Within PBEsol ΔSCF on r2SCAN+rVV10 geometries, a surface Hf atom (bonded to 6 O, and to S of the adsorbate; 3.3 Å below the adsorbate-free surface's top heavy atom) beside intact adsorbed MeSH on amorphous HfO2 with 6.7 OH per nm² (coverage 0.84 per nm²) (remark: its lab check passed, but had no case like this; one small patch, and a learned potential made the glass; less sure for a transition metal in a compound) is found to have a ΔEB(Hf 4f7/2) relative to the substrate line of 0.19 eV. A Hf atom (in a molecule with no bond to the surface; bonded to O and 11 C) of intact adsorbed Hf(MeCp)2Me(OMe) on amorphous SiO2 with 4.1 Si-CH3 per nm² (coverage 0.69 per nm²) was studied in HSE06 ΔSCF on r2SCAN+rVV10 geometries (remark: not checked against measurements; one small patch, and a learned potential made the glass; less sure for a transition metal in a compound), where its core-level Hf 4f7/2 binding-energy shift (relative to Hf bonded to O and 11 C in gaseous Hf(MeCp)2Me(OMe)) equals -0.75 eV.